Calculations on W2AlGaSe8 (Cm) with HSE06 (remark: doubtful: it includes the strain energy of another functional's geometry) yield a formation energy referenced to the C2/m phases of WAlSe₄ and WGaSe₄ of -0.134 meV per atom.